Computed values

P21/c ZrO<sub>2</sub> with 6.25% of the cations replaced by Y and 6.25% by V, fully relaxed, single Zr<sub>28</sub>Y<sub>2</sub>V<sub>2</sub>O<sub>64</sub> SQS
functional: LDA
remark: not checked against measurements
shortest edge of the pseudocubic cell: 5.074 Å
middle edge of the pseudocubic cell: 5.163 Å
longest edge of the pseudocubic cell: 5.271 Å

reaction Al(CH3)3* → Al(CH3)2* + CH3* on Al-terminated θ-CuAl2(001) precovered with 1.1 iPr-amd per nm², 1.83 nm² cell, iPr-amd: N,N'-diisopropylacetamidinate
functional: r2SCAN+rVV10//rev-vdW-DF2
remark: the same calculation in rev-vdW-DF2 missed its lab check on clean surfaces' barriers; the clean surface's cell may differ in width
energy of the transition state less that on the clean surface, both relative to the gas: 0.23 eV